Simulation summary

cobalt monoboride (CoB) in Pnma, no. 62 (pressurized to 10 GPa) was studied in r2SCAN (remark: doubtful), where its electronic density of states near the Fermi level (within about 0.2 eV) equals 0.158 states/eV per atom.
Within PBEsol, HfZrTi2N4 in Cm (+3% uniaxial strain along [010]) is found to have an electronic density of states near the Fermi level (within about 0.2 eV) of 0.406 states/eV per atom, a strain energy of 11.42 meV per atom and a uniaxial tensile stress (negative in compression) of 11.60 GPa.